DFT results

Within DFT (r2SCAN), Ta2Ni3Al (space group P6_3/mmc, hexagonal) is found to have a principal component of the electric field gradient at the tantalum site of -3.83 ×10²¹ V/m², an asymmetry parameter of the electric field gradient at Ta of 0.00, a Ta quadrupolar coupling magnitude of 294 MHz, a max. NQR freq. (Ta) of 63.0 MHz, a principal component of the electric field gradient at the nickel site of -1.54 ×10²¹ V/m² and an asymmetry parameter of the electric field gradient at Ni of 0.90. Co4Ni15Pt (space group P4/mmm, tetragonal) was studied in DFT (r2SCAN), where its size of the spin moment per cobalt atom with spin-orbit interaction included equals 2.04 Bohr magnetons, its size of the spin moment per platinum atom with spin-orbit interaction included equals 0.29 Bohr magnetons and its total spin magnetic moment with spin-orbit coupling equals 18.72 μB per formula unit. Within r²SCAN+rVV10, C14H16N2O6S2 (space group P2_1/c, monoclinic) is found to have a conduction-band effective mass of 11.00 m_0. LaYRu (space group P2_1/c, monoclinic) was studied in DFT (r2SCAN), where its mean imaginary dielectric constant ε₂ due to interband transitions at wavelengths of 800 to 2500 nm equals 34.